DFT results

## NaCuZnO2 in I4mm, #107, external pressure of 7.5 GPa
DFT (PBE) results
computed energy band gap: 0.00 eV

## Cu2GaAlO4 in P-3m1, #164, (0001)-plane biaxial strain: -2%
DFT (PBEsol) results
energy difference ΔE with respect to the unstrained lattice: 9.004 meV atom⁻¹
average in-plane stress (tensile positive): -6.818 GPa